Computed values

Within HISS, Ge_2O≡Ge dangling bond near the Ge(001)/GeO2 interface (0.9 Å into the Ge from interface 1, total charge 0, reaction: Ge-H → H in one of that atom's back bonds) (remark: one path at one site in one model; the bonds that change differ from those named; not checked against measurements) is found to have a barrier for the forward reaction of 1.62 eV, a reverse activation energy of 0.70 eV and a reaction energy of 0.92 eV. Within rev-vdW-DF2, CH3I(ads) → CH3(ads) + I(ads) on the Mo(110) surface (remark: not checked against measurements) is found to have an energy of reaction with all species adsorbed separately of -2.24 eV. Within r2SCAN+rVV10, Er-doped tetragonal (P42/nmc) ZrO2 with Er on 6.25% of cation sites and compensating vacancies on 1.56% of O sites (lattice-matched to the polar phase's (001) plane under +2% biaxial strain, own minimum-energy orientation, cation disorder from a single Zr30Er2O63 SQS) (remark: the tetragonal cell is distorted, and is tetragonal only on average) is found to have a cell volume per cation of 35.43 Å^3 and an average in-plane stress (positive = tensile, negative = compressive) of 4.5 GPa. Within LAK on r2SCAN geometries, an O atom (bonded to 1 In, 2 Ga and 1 Zn at 1.87 to 2.46 Å) in a-InGaZnO (In:Ga:Zn = 1:3:2) (defect-free, melt-quenched sample 7) (remark: such values missed their lab check; a learned potential made the glass) is found to have a nuclear quadrupole coupling constant C_Q of ¹⁷O of -2.08 MHz. Within r2SCAN+rVV10, the reaction Ru(dmbd)(CO)3 → Ru(dmbd)(CO)2* + CO* (dissociative adsorption; dmbd = 2,3-dimethylbutadiene) on Al(111) clean surface (periodic surface cell, 1.10 nm²) is found to have a R(Ru-C) in the transition-state geometry, bond broken of 2.75 Å and a lower limit of the transition-state imaginary frequency of 86 1/cm. polar orthorhombic (Pca21) Hf0.5Zr0.5O2 with Gd on 3.12% of the cation sites and F on 1.56% of the anion sites (σ = 0, one Zr16Hf15GdO63F SQS supercell, coherent polarization reversal with polar/spacer layer exchange) was studied in HSE06 on r2SCAN+rVV10 geometries (remark: another path to the same state is lower; 4f levels left out), where its theoretical E_gap (at the transition state) equals 6.2 eV. a vertical stack of monolayer SnSe2 (top) and polar monolayer CuInP2Se6 (bottom) (√3×√3 on 1×1, 30° twist, polar layer lattice-matched by strain, its polarization P directed away from SnSe2, contact at its Cu-free surface) was studied in rev-vdW-DF2 with spin-orbit coupling (remark: not checked against measurements), where its valence band maximum relative to the vacuum above (at Γ in the supercell's folded zone) equals -6.092 eV, its VBM weight on layer 1 from the bottom equals 14 %, its VBM weight on layer 2 from the bottom equals 86 %, its vacuum-aligned CBM (top-surface vacuum, supercell Γ) equals -5.534 eV, its CBM weight on layer 1 from the bottom equals 92 % and its CBM weight on layer 2 from the bottom equals 8 %. the aqueous oxidation of the Ge-Si bond of Ge(SiH3)(OH)2-SiH3 (a cluster model of SiGe) by HO2⁻ (3 further explicit waters, etchant at 1 mol/L, multistep oxidation) was studied in r2SCAN-D4/SMD//B3LYP-D4 (remark: this method missed its lab check), where its Gibbs energy of the fourth transition state relative to the separated reactants (Ge-O forms and O-O breaks, 25 °C) equals 1.7 kJ/mol and its free energy of the product complex with respect to the isolated reactants at 25 °C equals -460.6 kJ mol⁻¹.